DFT results

We ran DFT-PBEsol on Ti:ZrO2 in the antipolar Pbca phase, 6.25 cation% Ti (epitaxially strained to the (111) plane of the polar phase at +2% biaxial strain, in its own lowest-energy orientation, single Zr30Ti2O64 SQS) (remark: not checked against measurements) and found that its energy relative to the polar orthorhombic Pca2_1 film is 10.9 meV per formula unit.
We ran HSE06 on r2SCAN+rVV10 geometries on monoclinic ZrO2, space group P21/c, doped with aluminum (6.25% of cation sites) and containing 1.56% compensating oxygen vacancies (epitaxially strained to the (001) plane of the polar phase at -2% biaxial strain, in its own lowest-energy orientation, single Zr30Al2O63 SQS) (remark: not checked against measurements) and found that its energy relative to the polar orthorhombic Pca2_1 film is -42.1 meV per formula unit.
We ran HSE06 on r2SCAN+rVV10 geometries on charge-compensated Sc-doped tetragonal Hf0.5Zr0.5O2 (P42/nmc) with Sc on 6.25% of cation sites and vacancies on 1.56% of O sites (epitaxially strained to the (001) plane of the polar phase at -3% biaxial strain, in its own lowest-energy orientation, single Hf15Zr15Sc2O63 SQS) (remark: the same calculation in r2SCAN+rVV10 missed its lab check) and found that its energy relative to the polar orthorhombic Pca2_1 film is -3.1 meV per formula unit.
When polar orthorhombic (Pca21) Hf0.5Zr0.5O2 with Mg on 3.12% of the cation sites and compensating vacancies on 1.56% of the O sites (epitaxially strained to the (001) plane of the polar phase at -1% biaxial strain, in its own lowest-energy orientation, single Zr16Hf15MgO63 SQS) is calculated with DFT-PBEsol (remark: not checked against measurements), the energy relative to the polar orthorhombic Pca2_1 film is 0.0 meV per formula unit.